compound, functional, remark, result
amorphous As₈Ge₄₄Se₃₁Te₁₇, r²SCAN+rVV10, a learned potential made the glass, harmonic lattice specific heat CV at 500 K 0.292 kJ/(kg K); harmonic lattice specific heat CV at 600 K 0.293 kJ/(kg K)
amorphous Al₀.₅₅Si₀.₄₅OxNy (N/(N+O) = 0.06), r²SCAN+rVV10, a learned potential made the glass, harmonic lattice specific heat CV at 500 K 0.993 kJ/(kg K); harmonic lattice specific heat CV at 600 K 1.05 kJ/(kg K)
amorphous Ti₀.₈₅Nb₀.₀₉Pb₀.₀₆O₁.₉₈₅, r²SCAN+rVV10, a learned potential made the glass, harmonic lattice specific heat CV at 100 K 0.218 kJ/(kg K); harmonic lattice specific heat CV at 150 K 0.348 kJ/(kg K); harmonic lattice specific heat CV at 200 K 0.451 kJ/(kg K); harmonic lattice specific heat CV at 250 K 0.529 kJ/(kg K); harmonic lattice specific heat CV at 300 K 0.587 kJ/(kg K); harmonic lattice specific heat CV at 400 K 0.661 kJ/(kg K)
"an amorphous solid of 12.2% Sc2O3, 22.0% Al2O3, 65.8% SiO2 by moles", r²SCAN+rVV10, a learned potential made the glass, harmonic lattice specific heat CV at 500 K 0.949 kJ/(kg K); harmonic lattice specific heat CV at 600 K 1.00 kJ/(kg K)
amorphous Al85W15 oxide, r²SCAN+rVV10, a learned potential made the glass, harmonic lattice specific heat CV at 500 K 0.728 kJ/(kg K); harmonic lattice specific heat CV at 600 K 0.765 kJ/(kg K)
amorphous Si₀.₇B₀.₃OxNy (N/(N+O) = 0.43), r²SCAN+rVV10, a learned potential made the glass, harmonic lattice specific heat CV at 500 K 1.03 kJ/(kg K); harmonic lattice specific heat CV at 600 K 1.11 kJ/(kg K)
"amorphous Si–B–N–H (50 at.% Si, 10 at.% B, 13 at.% N and 27 at.% H, mass density 1.971 g cm⁻³)", r²SCAN+rVV10, a learned potential made the glass, harmonic lattice specific heat CV at 100 K 0.308 kJ/(kg K); harmonic lattice specific heat CV at 150 K 0.491 kJ/(kg K); harmonic lattice specific heat CV at 200 K 0.644 kJ/(kg K); harmonic lattice specific heat CV at 250 K 0.768 kJ/(kg K); harmonic lattice specific heat CV at 300 K 0.866 kJ/(kg K); harmonic lattice specific heat CV at 400 K 1.01 kJ/(kg K)
amorphous Sb₀.₆Se₀.₄, r²SCAN+rVV10, a learned potential made the glass, harmonic lattice specific heat CV at 100 K 0.189 kJ/(kg K); harmonic lattice specific heat CV at 150 K 0.213 kJ/(kg K); harmonic lattice specific heat CV at 200 K 0.224 kJ/(kg K); harmonic lattice specific heat CV at 250 K 0.229 kJ/(kg K); harmonic lattice specific heat CV at 300 K 0.231 kJ/(kg K); harmonic lattice specific heat CV at 400 K 0.234 kJ/(kg K)
amorphous Si₀.₆₂B₀.₃₁Al₀.₀₇O₁.₈₁, r²SCAN+rVV10, a learned potential made the glass, harmonic lattice specific heat CV at 500 K 1.03 kJ/(kg K); harmonic lattice specific heat CV at 600 K 1.11 kJ/(kg K)
amorphous Zr₀.₈La₀.₂O₁.₉, r²SCAN+rVV10, a learned potential made the glass, harmonic lattice specific heat CV at 500 K 0.498 kJ/(kg K); harmonic lattice specific heat CV at 600 K 0.513 kJ/(kg K)
amorphous O₀.₆Li₀.₂Ta₀.₂, r²SCAN+rVV10, a learned potential made the glass, harmonic lattice specific heat CV at 500 K 0.466 kJ/(kg K); harmonic lattice specific heat CV at 600 K 0.483 kJ/(kg K)
amorphous Zn₀.₇₄Mg₀.₁₅Zr₀.₁₁O₁.₁₁, r²SCAN+rVV10, a learned potential made the glass, harmonic lattice specific heat CV at 100 K 0.237 kJ/(kg K); harmonic lattice specific heat CV at 150 K 0.344 kJ/(kg K); harmonic lattice specific heat CV at 200 K 0.425 kJ/(kg K); harmonic lattice specific heat CV at 250 K 0.483 kJ/(kg K); harmonic lattice specific heat CV at 300 K 0.524 kJ/(kg K); harmonic lattice specific heat CV at 400 K 0.574 kJ/(kg K)
amorphous As₂₁Ge₃₈Se₄₁, r²SCAN+rVV10, a learned potential made the glass, harmonic lattice specific heat CV at 100 K 0.223 kJ/(kg K); harmonic lattice specific heat CV at 150 K 0.270 kJ/(kg K); harmonic lattice specific heat CV at 200 K 0.293 kJ/(kg K); harmonic lattice specific heat CV at 250 K 0.305 kJ/(kg K); harmonic lattice specific heat CV at 300 K 0.312 kJ/(kg K); harmonic lattice specific heat CV at 400 K 0.319 kJ/(kg K)
amorphous Ge32Sb26Te28Se14, r²SCAN+rVV10, a learned potential made the glass, harmonic lattice specific heat CV at 100 K 0.189 kJ/(kg K); harmonic lattice specific heat CV at 150 K 0.216 kJ/(kg K); harmonic lattice specific heat CV at 200 K 0.228 kJ/(kg K); harmonic lattice specific heat CV at 250 K 0.234 kJ/(kg K); harmonic lattice specific heat CV at 300 K 0.237 kJ/(kg K); harmonic lattice specific heat CV at 400 K 0.241 kJ/(kg K)
amorphous In₀.₉₁W₀.₀₉O₁.₆₃₅, r²SCAN+rVV10, a learned potential made the glass, harmonic lattice specific heat CV at 100 K 0.163 kJ/(kg K); harmonic lattice specific heat CV at 150 K 0.233 kJ/(kg K); harmonic lattice specific heat CV at 200 K 0.286 kJ/(kg K); harmonic lattice specific heat CV at 250 K 0.324 kJ/(kg K); harmonic lattice specific heat CV at 300 K 0.352 kJ/(kg K); harmonic lattice specific heat CV at 400 K 0.386 kJ/(kg K)
amorphous B₁₀Co₈₁Mo₉, DFT-r2SCAN, a learned potential made the glass, harmonic lattice specific heat CV at 100 K 0.221 kJ/(kg K); harmonic lattice specific heat CV at 150 K 0.302 kJ/(kg K); harmonic lattice specific heat CV at 200 K 0.347 kJ/(kg K); harmonic lattice specific heat CV at 250 K 0.373 kJ/(kg K); harmonic lattice specific heat CV at 300 K 0.389 kJ/(kg K); harmonic lattice specific heat CV at 400 K 0.407 kJ/(kg K)
amorphous Si₀.₈₆N₀.₁₄ (mass density 2.564 g cm⁻³), r²SCAN+rVV10, a learned potential made the glass, harmonic lattice specific heat CV at 500 K 0.850 kJ/(kg K); harmonic lattice specific heat CV at 600 K 0.879 kJ/(kg K)
amorphous Zn₀.₄₈Sn₀.₃₅Ga₀.₁₇O₁.₄₃₅, r²SCAN+rVV10, a learned potential made the glass, harmonic lattice specific heat CV at 500 K 0.508 kJ/(kg K); harmonic lattice specific heat CV at 600 K 0.523 kJ/(kg K)
amorphous B₃₈Zr₆₂, DFT-r2SCAN, a learned potential made the glass, harmonic lattice specific heat CV at 500 K 0.380 kJ/(kg K); harmonic lattice specific heat CV at 600 K 0.389 kJ/(kg K)
amorphous Si₁₉Te₈₁, r²SCAN+rVV10, a learned potential made the glass, harmonic lattice specific heat CV at 500 K 0.225 kJ/(kg K); harmonic lattice specific heat CV at 600 K 0.226 kJ/(kg K)
amorphous Hf₀.₅₃Zr₀.₃₄Ti₀.₁₃O₂, r²SCAN+rVV10, a learned potential made the glass, harmonic lattice specific heat CV at 500 K 0.407 kJ/(kg K); harmonic lattice specific heat CV at 600 K 0.421 kJ/(kg K)
"amorphous Si–H (91 at.% Si and 9 at.% H, mass density 2.272 g cm⁻³)", r²SCAN+rVV10, a learned potential made the glass, harmonic lattice specific heat CV at 500 K 0.867 kJ/(kg K); harmonic lattice specific heat CV at 600 K 0.892 kJ/(kg K)
amorphous Sb₁₉Se₄₁Si₁₂Te₂₈, r²SCAN+rVV10, a learned potential made the glass, harmonic lattice specific heat CV at 100 K 0.190 kJ/(kg K); harmonic lattice specific heat CV at 150 K 0.219 kJ/(kg K); harmonic lattice specific heat CV at 200 K 0.234 kJ/(kg K); harmonic lattice specific heat CV at 250 K 0.243 kJ/(kg K); harmonic lattice specific heat CV at 300 K 0.249 kJ/(kg K); harmonic lattice specific heat CV at 400 K 0.255 kJ/(kg K)
amorphous Ge₁₆P₆Se₆₇Si₁₁, r²SCAN+rVV10, a learned potential made the glass, harmonic lattice specific heat CV at 500 K 0.347 kJ/(kg K); harmonic lattice specific heat CV at 600 K 0.351 kJ/(kg K)